DFT results

formula  space group  system  theory  result
tetragonal AuGaTe₂  I4̄2d  -  DFT-r2SCAN  ΔHf -0.27 eV per atom
trigonal Ga₃Se₂S  P3m1  at 3 GPa  DFT (LDA)  average volume per atom 21.4 Å³/atom